According to DFT (PBE), hexagonal Zn2ScTe3Cl (P-6m2) (remark: doubtful: it includes the strain energy of another functional's geometry) has an enthalpy of formation of -0.57 eV atom⁻¹.